DFT results

Co₆Ga₂Y₃ (space group Im3̄m)
functional: PBE
energy of formation: -0.3 eV/atom

IrRu (space group P3m1)
functional: r2SCAN+rVV10
remark: doubtful: it includes the strain energy of another functional's geometry
energy of formation: 0.0 eV/atom